First-principles data

Calculations on Zn transport along the coincidence interface of Ru(0001) with TiN(111), Ti-terminated (16:13 heterointerface supercell, azimuthal angle 13.9°, misfit strain of 0.3% and 0.3% accommodated in TiN) with DFT (r2SCAN) (remark: this method missed its lab check; an idealized interface) yield an energy of substitutional Zn above the most favourable Zn configuration there of 0.00 eV and an energy of substitutional Zn paired with an Ru-site vacancy, relative to the lowest-energy Zn state there of 1.50 eV.